First-principles data

At the DFT-LDA level, Ir1 Nb1 Ta2 (space group Fm-3m, No. 225) shows a V/N of 16.0 Å3/atom.
According to DFT (PBEsol), Be3 Se2 Te4 Zn3 (space group P1, No. 1) (remark: doubtful: it relaxed to a cell whose proportions differ from the given one's by over 8%) has a V/N of 23.1 Å3/atom.
According to GFN1-xTB (tight binding), Cd1 Pb5 Se6 (space group C2/m, No. 12) has a V/N of 26.1 Å3/atom.
According to DFT (PBEsol), Ga7P2As2Sb3 (space group R3m) has a V/N of 24.4 Å3/atom.
At the DFT (PBEsol) level, Cd1 Te2 Zn1 (space group P-4m2, No. 115) (superlattice, 1/1 stacking) shows a V/N of 30.9 Å3/atom.
According to PET-OMAD-S+D3(BJ) (machine-learned potential), Ag8Te3Se (space group P1) has a V/N of 20.2 Å3/atom.
At the SevenNet-l3i5 (machine-learned potential) level, Au4 Li1 Ni1 (space group P4/mmm, No. 123) shows a V/N of 16.3 Å3/atom.
At the vdW-DF3-opt2 level, Au2 In2 La1 (space group I4/mmm, No. 139) shows a V/N of 23.9 Å3/atom.
At the DFT (PBEsol) level, β′-Ni₂TiAl shows a V/N of 12.4 Å3/atom.
According to DFT (PBEsol), AuBiOTe (space group Cmme) (at 1.5 GPa) has a V/N of 20.8 Å3/atom.
According to MS1, Ca4 Ge1 S5 (space group I4, No. 79) (remark: doubtful: the cell isn't fully relaxed) has a V/N of 23.3 Å3/atom.
At the AM05 level, Mg4 O5 Zn1 (space group R-3m, No. 166) (under 3 GPa pressure) shows a V/N of 9.4 Å3/atom.